Crystal  System  Theory  Remark  EA [eV]
lead bismuth telluride (PbBi<sub>2</sub>Te<sub>4</sub>)  freestanding sheet  PBEsol  -  4.42
SnGeSe<sub>4</sub>  freestanding sheet  LAK  -  5.32
InBiSe<sub>2</sub>Te  freestanding sheet  PBEsol  doubtful  5.04
GeBi<sub>2</sub>Te<sub>4</sub>  freestanding sheet  PBEsol  -  4.22
BiSbSe<sub>3</sub>  freestanding sheet  SCAN  -  5.08
lithium indium chloride (LiInCl<sub>4</sub>)  freestanding sheet  PBE+D3(BJ)  -  4.67
GeBiSbS4  sheet, +1% biaxial strain in its plane  LDA  doubtful  5.19
tungsten molybdenum telluride (WMoTe<sub>4</sub>)  freestanding sheet, +2.4% in-plane biaxial strain  PBEsol  -  3.97